{"formula": "methylated amorphous SiO2 (a model of SiOCH), with 2.8 Si-CH3 and 1.4 OH per nm²", "case": "reaction O-H* + HfCp2Me2 → O-Hf(C5H5)Me2* + CpH (HfCp2Me2 = bis(cyclopentadienyl)dimethylhafnium), 1.45 nm² cell, gas at 10 Pa", "xc": "transition-state theory on ωB97M-V//r2SCAN+rVV10", "remark": "r2SCAN+rVV10 missed its lab check on sticking probabilities; one patch of a glass that a learned potential made; the slab may have a lower form; with estimated vibrations", "log k (base 10, k in s⁻¹) for the surface reaction from the adsorbed state at 250 °C": -1.0}